Calculations on Li2ThGeS4 (#10) with HSE06 yield a mass density of 4.459 g/cc, an avg. NN distance rNN of 2.708 Å, a lattice constant a of 6.472 Å, a lattice parameter b of 4.002 Å, a lattice constant c of 6.814 Å and a conventional unit-cell parameter β of 109.5 °.